Computed values

La3Y8Cr4ThN20 [P422, No. 89]; DFT-r2SCAN; average volume per atom: 13.1 Å³ per atom
CaY2Th2Se8 [R-3m], element: Se; r²SCAN+rVV10; formation energy of a surface Se vacancy: 4.69 eV
K2ReO3 [Immm, No. 71]; DFT-PBEsol; net magnetization: 0.00 Bohr magnetons per atom
AsP3S6 [P-1, No. 2]; HSE06+D3; computed bandgap energy: 2.72 eV